Calculated properties

[r2SCAN+rVV10 with HSE06 band edges] Zn2SnSe4 in I-4, v_{Zn}, Wyckoff position 2a (0, 0, 0) (remark: further charges may be stable): ZPL of the conduction-band-to-defect transition (initial charge state -1) = 0.84 eV, Franck–Condon relaxation energy on electron trapping by the -1 charge state = 0.30 eV, average phonon energy for electron capture in charge state -1 = 19 meV, lower bound on the HR factor for electron capture at charge -1 = 15.8, classical barrier for nonradiative electron capture in the -1 charge state = 0.25 eV, PL band maximum ħω_max for radiative capture of a CBM electron in charge state -1 = 0.54 eV